Simulation summary

crystal	symmetry	functional	remark	result
triclinic Be₄Cl₃F₅	No. 1	DFT-r2SCAN	-	crystallographic density Dx 2.04 g/cm³; energy above the convex hull of competing phases 29 meV atom⁻¹; cohesive energy (E_coh) 4.71 eV atom⁻¹
CsVF4	P4/mmm	DFT-HSE06	-	largest atomic magnetic moment 1.51 μ_B; μ0M 0.00 T; magnetic energy difference ΔE = E_other − EFM (lowest-energy other order) -10 meV per magnetic atom
orthorhombic copper(II) telluride	-	r²SCAN+rVV10	-	total magnetic moment per atom 0.00 Bohr magnetons per atom
BaZnS2	I-42d	DFT-r2SCAN	-	formation enthalpy -1.61 eV atom⁻¹
triclinic Hg₂NiWO₆	No. 1	DFT-r2SCAN	-	largest atomic magnetic moment 1.57 μ_B; μ0M 0.00 T
Tl2LuF5	Cmcm	DFT-HSE06	-	theoretical energy band gap 4.52 eV
tetragonal holmium tetraboride (HoB₄)	No. 127	DFT-PBE	4f moments left out	total magnetic moment per atom 0.00 Bohr magnetons per atom
SrSi	P21/c	DFT-r2SCAN	-	theoretical minimum direct energy gap 0.69 eV
rhombohedral Ti₃Sn₂O₈	No. 166	r²SCAN+rVV10	-	shear elastic modulus 29 GPa; tensile modulus 71 GPa
VBr3	P-1	DFT-HSE06	-	total magnetic moment per atom 0.50 Bohr magnetons per atom
hexagonal TbAuGa	No. 194	DFT-r2SCAN	-	bulk elastic modulus 97 GPa
monoclinic calcium dibromide (CaBr₂)	No. 15	DFT-r2SCAN	without LO-TO splitting	highest phonon wavenumber at q = 0 (without LO–TO splitting) 221 cm-1